Simulation summary

r²SCAN predicts that a Ga atom (neighbours O at 1.85, 1.88 and 1.90 Å; nearest metal Ga at 3.14 Å; 1.73 Å from the defect) with the most spin in its sphere at an O vacancy (charge +1; the missing O was bonded to 2 Ga and 1 Zn; nearest metals Ga at 1.7 Å, Ga at 2.2 Å, Ga at 3.1 Å, Zn at 3.3 Å and Zn at 3.4 Å) in amorphous In-Ga-Zn oxide (In:Ga:Zn = 1:1:2) (remark: a learned potential made the glass; this form is never the stable one in HSE06) has a site-projected s spin magnetisation (PAW sphere) of 0.077 electrons, a p-projected spin density integrated over the atomic PAW sphere of 0.074 electrons and a spin-up minus spin-down d occupation in the atom's PAW sphere of 0.009 electrons.
r²SCAN predicts that interstitial H in amorphous In-Ga-Zn oxide (In:Ga:Zn = 1:1:4) (156-atom sample no. 6) (remark: a learned potential made the glass; not checked against measurements; the RPA puts such levels lower in energy) has a depth of the (+1/-1) level below the conduction band edge with each charge state at its most stable site and only the hydride counted at -1 of -0.99 eV.